Computed values

LDA run on PbSnSeS [C2] finished: maximum zone-centre vibrational frequency of the computational cell = 198.5 cm⁻¹
PBEsol run on zinc-blende SiGe [F-43m] finished: maximum zone-centre vibrational frequency of the computational cell = 407.2 cm⁻¹, alloy formation energy referenced to the Fd-3m phases of germanium and silicon = 13.96 meV atom⁻¹
PBE run on Li2CdCl4 [Fd-3m] finished: maximum zone-centre vibrational frequency of the computational cell = 322.5 cm⁻¹, ν (Hill average) = 0.346, polycrystalline P-wave velocity = 3.901 km/s, aggregate shear-wave velocity V_S = 1.893 km/s, θ_D^el = 225.1 K
PBE run on 3C-SiC [F-43m] finished: maximum zone-centre vibrational frequency of the computational cell = 802.6 cm⁻¹, alloy formation energy referenced to the Fd-3m phases of carbon and silicon = -271.6 meV atom⁻¹
PBEsol run on Ba2SrPbO [P4/mmm] finished: maximum zone-centre vibrational frequency of the computational cell = 207.5 cm⁻¹
PBEsol run on AlBN2 [R3m] finished: maximum zone-centre vibrational frequency of the computational cell = 1022 cm⁻¹
MACE-MPA-0 (machine-learned potential) run on Ag2NbAsO6 [R32] (remark: doubtful: it relaxed to a cell whose proportions differ from the given one's by over 8%) finished: maximum zone-centre vibrational frequency of the computational cell = 823.4 cm⁻¹, mixing enthalpy with respect to R-3c AgAsO3 and R-3c AgNbO3 = 19.02 meV atom⁻¹
PET-OMat-S (machine-learned potential) run on BaLaBiCl8 [C2] finished: maximum zone-centre vibrational frequency of the computational cell = 239.9 cm⁻¹
PBE run on MgPbHfTiO6 [R3m] finished: maximum zone-centre vibrational frequency of the computational cell = 815.0 cm⁻¹, hole effective mass (harmonic mean over directions) = 1.709 m0
PET-MAD-S 1.6 (machine-learned potential) run on ZrNbB4 [Pmmm] finished: maximum zone-centre vibrational frequency of the computational cell = 749.4 cm⁻¹, mixing enthalpy with respect to P6/mmm ZrB2 and P6/mmm NbB2 = -10.69 meV atom⁻¹
r2SCAN run on ordered Sn0.5Si0.5O2 [Cmmm] finished: maximum zone-centre vibrational frequency of the computational cell = 858.9 cm⁻¹
rigid-ion Morse (force field) run on Sn3GeO8 [I-42m] finished: maximum zone-centre vibrational frequency of the computational cell = 857.7 cm⁻¹
PBE run on InAlSTe [C2] finished: maximum zone-centre vibrational frequency of the computational cell = 401.9 cm⁻¹
r2SCAN run on antiperovskite Ca3NSb finished: maximum zone-centre vibrational frequency of the computational cell = 432.6 cm⁻¹
PBE run on PZO (PbZrO3) [P4mm] finished: maximum zone-centre vibrational frequency of the computational cell = 774.2 cm⁻¹
PET-OMAD-S (machine-learned potential) run on SnPb3S4 [Pm-3m] finished: maximum zone-centre vibrational frequency of the computational cell = 120.5 cm⁻¹
CHGNet 0.3.0 (machine-learned potential) run on VMo2NbO8 [Cmm2] (remark: doubtful: it relaxed to a cell whose proportions differ from the given one's by over 8%) finished: maximum zone-centre vibrational frequency of the computational cell = 620.9 cm⁻¹
PET-OMat-S (machine-learned potential) run on Pb3CdSn2Te4Se2 [Cmmm] finished: maximum zone-centre vibrational frequency of the computational cell = 107.8 cm⁻¹
PBEsol run on ordered In0.25Ga0.25Al0.5N [Pm] finished: maximum zone-centre vibrational frequency of the computational cell = 757.5 cm⁻¹, mixing enthalpy with respect to Pmn21 GaAlN2 and Pmn21 InAlN2 = 20.59 meV atom⁻¹
optB88-vdW run on Cd3HgTe4 [P-43m] finished: maximum zone-centre vibrational frequency of the computational cell = 137.9 cm⁻¹, mixing enthalpy with respect to F-43m CdTe and F-43m HgTe = 3.189 meV atom⁻¹
PBEsol run on yttrium hafnate (Y2Hf2O7) [C2/m] finished: maximum zone-centre vibrational frequency of the computational cell = 859.3 cm⁻¹
PBE run on CsCl-type cesium bromide finished: maximum zone-centre vibrational frequency of the computational cell = 69.66 cm⁻¹
PBE run on defect chalcopyrite zinc gallium selenide [I-4] finished: maximum zone-centre vibrational frequency of the computational cell = 240.6 cm⁻¹
rSCAN run on ordered Al0.5Ga0.5P [P-4m2] finished: maximum zone-centre vibrational frequency of the computational cell = 439.4 cm⁻¹, mixing enthalpy with respect to F-43m AlP and F-43m GaP = 2.461 meV atom⁻¹